compound; system; functional; Si-O-Si angle [deg]
silicon; oxygen in an interstitial position (O_i), charge 0, C2 symmetry, atom: the defect's O, with 2 Si as neighbours; r2SCAN; 170